First-principles data

- Sc4Pt2Ag3 (P-3m1): r2SCAN absorption cross section per particle volume (C_abs/V) for a small sphere immersed in water, 400 to 700 nm 27 μm²/μm³, absorption cross section per particle volume (C_abs/V) for a small sphere immersed in water, 700 to 1350 nm 5.2 μm²/μm³
- Ni2InTaO6 (R3, no. 146): HSE06 theoretical smallest direct gap 4.62 eV, theoretical band gap including spin-orbit coupling 4.42 eV
- Cs2VI2Cl4 (Immm, no. 71): r²SCAN+U+rVV10 mh* along c 0.98 m_0, effective hole mass parallel to a 2.2 m_0, effective hole mass parallel to b 2.3 m_0
- C12H16Br2MnN8 (C2/c, no. 15): r²SCAN+rVV10 shifted to the HSE06 gap RI at 589 nm (vibration direction 59° from a) 1.67, refractive index n along [010] at λ = 589 nm 1.73, n (λ = 589 nm, E at 29° to c) 1.76
- Zr5BiP2 (I4/mcm, no. 140): r2SCAN colour parameter L* 75, a* (CIELAB colour) 2, b* value 7, CIELAB chroma C* 7
- CaY15O24 (C2, no. 5): r2SCAN 4d-projected electron count per Y site in the occupied bands 1.2, occupied Y 4d band center relative to the Fermi level -1.89 eV, 2p-projected electron count per O site in the occupied bands 4.9, occupied O 2p band center relative to the Fermi level -1.32 eV
- beta-SnSe: GW (G₀W₀@HSE06) theoretical band gap 0.72 eV; vs experiment: SnSe (Pnma): band gap 0.9 eV (approximate)
- MgInBi (F-43m, no. 216): r²SCAN+rVV10 absorption cross section per particle volume (C_abs/V) for a small sphere immersed in water, 400 to 700 nm 13 μm²/μm³, absorption cross section per particle volume (C_abs/V) for a small sphere immersed in water, 700 to 1350 nm 1.6 μm²/μm³